Computed values

Ta4FeZn (space group P4/mcc, No. 124)
functional: HSE06
D(E) averaged from about 0.4 eV below to about 0.4 eV above EF: 0.731 states/eV per atom

Ni9InSb2 (space group P4/mmm, No. 123), Sn_In center, 1 in 4
functional: r2SCAN
D(E) averaged from about 0.4 eV below to about 0.4 eV above EF: 0.639 states/eV per atom

L12 TiPt3, Au_Ti center, 25% Au
functional: HISS
D(E) averaged from about 0.4 eV below to about 0.4 eV above EF: 0.451 states/eV per atom

Ta2W2Ir (space group I4/mmm)
functional: rMS-RPBEl
D(E) averaged from about 0.4 eV below to about 0.4 eV above EF: 0.765 states/eV per atom

TaNiSi (space group P-62m)
functional: TM
D(E) averaged from about 0.4 eV below to about 0.4 eV above EF: 0.664 states/eV per atom

TiMoN (space group P4/nmm, No. 129), V_Ti[0] center, 24-atom cell
functional: WC
D(E) averaged from about 0.4 eV below to about 0.4 eV above EF: 0.534 states/eV per atom

CaY2Au2ZnIn3 (space group Imm2, No. 44)
functional: N12
D(E) averaged from about 0.4 eV below to about 0.4 eV above EF: 0.438 states/eV per atom

HfRhP (space group P31m), neutral Rh-on-Hf antisite, 27-atom cell
functional: LDA
D(E) averaged from about 0.4 eV below to about 0.4 eV above EF: 0.533 states/eV per atom

WAlO4 (space group Cmmm), B substituting for O (next to 1 Al and 2 W), 12.5% B
functional: HSE06
D(E) averaged from about 0.4 eV below to about 0.4 eV above EF: 0.195 states/eV per atom

Ba2Au4Ga3Sb (space group P-4m2), Sn substituting for Sb, 1 in 4
functional: r2SCAN
D(E) averaged from about 0.4 eV below to about 0.4 eV above EF: 0.455 states/eV per atom

La4Zn8In3Ga (space group Fmm2, No. 42)
functional: r2SCAN
D(E) averaged from about 0.4 eV below to about 0.4 eV above EF: 0.409 states/eV per atom
LaZn2In–LaZn2Ga mixing energy (Pmma endmembers as reference): 7.825 meV atom⁻¹

SnNb2MoS8 (space group P3m1)
functional: PBEsol
remark: doubtful: a missing or small moment may come from starting with too little spin, or none
D(E) averaged from about 0.4 eV below to about 0.4 eV above EF: 0.430 states/eV per atom
max. atomic spin moment ms: 0.000 μ_B

Hf2ZrRhAu2Al3 (space group Amm2)
functional: rMS-RPBEl
D(E) averaged from about 0.4 eV below to about 0.4 eV above EF: 0.525 states/eV per atom

IrAl3 (space group P6_3/mmc, No. 194), Ga_Ir center, 5.56% Ga
functional: MN15-L
D(E) averaged from about 0.4 eV below to about 0.4 eV above EF: 0.204 states/eV per atom

La3Zn2Sn2 (space group Immm, No. 71)
functional: AM05
D(E) averaged from about 0.4 eV below to about 0.4 eV above EF: 0.875 states/eV per atom

Pt2CuZn (space group I4/mmm, No. 139), Zn_Pt[0] center, 32-atom cell
functional: r2SCAN
D(E) averaged from about 0.4 eV below to about 0.4 eV above EF: 0.338 states/eV per atom